{"formula": "amorphous SiO2 film surface with an areal OH density of 4.1/nm²", "case": "reaction O-H* + MoOCl4 → O-MoOCl3* + HCl at a full inhibitor layer of bis(dimethylamino)dimethylsilane (bound by SiMe2(NMe2)2 + H* → SiC4H12N* + C2H7N; 2.1 per nm²), less one molecule per cell,, 1.45 nm² of surface per supercell", "xc": "optB88-vdW//r2SCAN+rVV10", "remark": "not checked against measurements; one patch of a glass that a learned potential made; the reference layer relaxed to a lower form; the slab has a lower form", "transition-state energy (relative to the separated reactants) [eV]": 0.09, "shift of the transition-state energy by the inhibitor (inhibited less uninhibited surface, each at its best site) [eV]": 0.51, "reaction energy (from the separated reactants to the adsorbed products) [eV]": -0.53, "reaction energy (from the separated reactants to the separated products) [eV]": -0.12}
{"formula": "polar orthorhombic (Pca21) Hf0.5Zr0.5O2 with Lu on 18.8% of the cation sites and compensating vacancies on 4.69% of the O sites", "case": "zero stress, one Hf13Zr13Lu6O61 special quasirandom structure (SQS)", "xc": "LDA", "remark": "not checked against measurements; the polar phase is strongly distorted", "lattice constant a [Å]": 5.178, "lattice constant b [Å]": 5.035, "lattice constant c [Å]": 5.071}
{"formula": "B1 MgO", "case": "interstitial P, net charge +3 e", "xc": "PBEsol", "on-site force constant of P (softest direction) [eV/Å²]": 34.4, "on-site force constant of P (intermediate direction) [eV/Å²]": 34.4, "on-site force constant of P (stiffest direction) [eV/Å²]": 46.7}
{"formula": "polar orthorhombic (Pca21) Hf0.5Zr0.5O2 with Gd on 6.25% of the cation sites and compensating vacancies on 1.56% of the O sites", "case": "uniform switching through the tetragonal structure, (001) film, ε_biax = -3%, one quasirandom Hf15Zr15Gd2O63 cell", "xc": "LDA", "remark": "not checked against measurements", "switching barrier [meV per formula unit]": 37.9, "energy of the reversed state relative to the start, with the dopants left in place [meV per formula unit]": 23.3, "spontaneous polarization (half the charge switched along c) [μC/cm²]": 57.4}